formula & case & method & remark & cross section at the 1st of 3 maxima in the O K-edge NEXAFS spectrum [Mb] & O K-edge XAS intensity at the top of peak 2 of 3 (as a cross section) [Mb] & peak absorption cross section σ$_{peak}$ at the oxygen K edge (3rd peak out of 3) [Mb] \\
\hline
melt-quenched amorphous InGaZnO$_{4}$ (quench rate 270 K/ps) & O atom (neighbours Ga at 1.80 Å (which has 4 O), Zn at 2.00 Å (5 O), In at 2.11 Å (6 O)), sample 7, generated by quenching, no defect introduced, smeared by 1 eV, energy axis anchored to the peak position measured for ZnO & LAK with a full core hole on r²SCAN geometries & not checked against measurements; a learned potential made the glass & 1.05 & 0.72 & 0.59 \\